Computed values

## ordered GaTe0.5S0.5 (Fmmm), at a pressure of 4.5 GPa
r2SCAN meta-GGA results
d_max from S to its first coordination shell: 2.290 Å
dilatation ΔV/V: -11.69 %

## Be3Zn3S4Se2 (Cm), -0.5% uniaxial strain along [001]
DFT (PBE) results
d_max from S to its first coordination shell: 2.371 Å
mean lateral strain ε_lat: 0.131 %

## SnPtS2Se2 (Pm), -2.4% uniaxial strain along [010]
PBE+D3(BJ) results
d_max from S to its first coordination shell: 2.601 Å
mean lateral strain ε_lat: 1.024 %

## Hf2ZrS6 (C2/m), (001) plane strained biaxially by -3%
PBE+D3(BJ) results
d_max from S to its first coordination shell: 2.563 Å
strain perpendicular to the (001) plane: 1.656 %

## W2MoReS8 (Pmm2)
PBE+D3(BJ) results
d_max from S to its first coordination shell: 2.436 Å

## ordered MoS0.5SeTe0.5 (Pm), -2% uniaxial deformation along [010]
r2SCAN+D3(BJ) results
d_max from S to its first coordination shell: 2.435 Å
mean lateral strain ε_lat: 0.400 %

## MgZn5S6 (Cm), +2% uniaxial deformation along [001]
DFT (PBE) results
d_max from S to its first coordination shell: 2.462 Å
mean lateral strain ε_lat: -0.645 %

## ordered CdS0.6Se0.2Te0.2 (Imm2), at a pressure of 2 GPa
DFT (PBE) results
d_max from S to its first coordination shell: 2.563 Å
dilatation ΔV/V: -3.784 %

## ordered Sb2S1.5Te1.5 (C2/m), -1.2% uniaxial deformation along [001]
PBE+D3(BJ) results
d_max from S to its first coordination shell: 3.091 Å
mean lateral strain ε_lat: 0.376 %

## BaSnS2 (P2_1/c), (010) plane strained biaxially by +3%
DFT-LDA results
d_max from S to its first coordination shell: 2.622 Å
strain perpendicular to the (010) plane: -1.871 %

## Pb3SSe2 (Immm)
DFT (PBE) results
d_max from S to its first coordination shell: 3.078 Å

## Mo3ReS4Te4 (Pm), at a pressure of 2 GPa
r2SCAN+D3(BJ) results
d_max from S to its first coordination shell: 2.587 Å
dilatation ΔV/V: -3.861 %

## ordered GaTe0.25Se0.25S0.5 (Fmm2), -1% uniaxial deformation along [001]
r2SCAN meta-GGA results
d_max from S to its first coordination shell: 2.305 Å
mean lateral strain ε_lat: 0.152 %

## Sr2ZnS3 (Pnma), (001) plane strained biaxially by -2.4%
DFT (PBE) results
d_max from S to its first coordination shell: 2.386 Å
strain perpendicular to the (001) plane: 2.112 %

## ordered WS1.5Te0.5 (Imm2), (010) plane strained biaxially by -0.8%
PBE+D3(BJ) results
d_max from S to its first coordination shell: 2.419 Å
strain perpendicular to the (010) plane: 0.305 %

## ordered Cd0.25Hg0.5Zn0.25S (Amm2), (100) plane strained biaxially by +4.5%
DFT (PBEsol) results
d_max from S to its first coordination shell: 2.618 Å
strain perpendicular to the (100) plane: -4.098 %